Within rSCAN, a neutral F interstitial in FrAsH in C2/m (36-atom cell, from the pure elements) (remark: doubtful: it includes the strain energy of another functional's geometry) is found to have a formation enthalpy of -3.94 eV. Neutral V<sub>In</sub> (site 2 of 4) in In<sub>7</sub>As<sub>5</sub>Sb<sub>2</sub> in Immm, no. 71 (28-atom cell, chemical potentials of the pure elements) was studied in HSE06 (remark: doubtful: it includes the strain energy of another functional's geometry), where its formation enthalpy equals 1.83 eV.